Simulation summary

With HSE06 on r²SCAN geometries, we obtain for an O atom (bonded to 1 In and 2 Ga; to 1 In, 1 Ga and 1 Zn without the defect; 2.71 Å from the defect) at interstitial H (charge -1; as H on metal; nearest metals Zn at 1.7 Å, In at 1.9 Å, Zn at 2.6 Å, Zn at 3.4 Å and Ga at 3.4 Å) in InGaZnO₄ in the amorphous phase (remark: such values missed their lab check; a learned potential made the glass; usually not the lowest form at this charge) an oxygen-17 quadrupolar coupling C_Q of 4.02 MHz.